Simulation summary

Y2CuO2Cl3 (P21/m); r2SCAN+rVV10; density 4.04 g/cc; signed distance to the hull of all other phases (positive above) 72 meV per atom; atomisation energy per atom 5.53 eV atom⁻¹
defect chalcopyrite cadmium gallium telluride (#82); r2SCAN+rVV10; density 5.66 g/cc; signed distance to the hull of all other phases (positive above) -16 meV per atom; atomisation energy per atom 2.93 eV atom⁻¹ [measured: density 5.77 g/cm³ (defect chalcopyrite)]
copper thiophosphate (Cu3PS4) (#186); r2SCAN+rVV10; density 4.29 g/cc; signed distance to the hull of all other phases (positive above) 17 meV per atom; atomisation energy per atom 3.89 eV atom⁻¹
NaNdO6Ti2 (#31); DFT (r2SCAN); density 5.25 g/cc; signed distance to the hull of all other phases (positive above) -1 meV per atom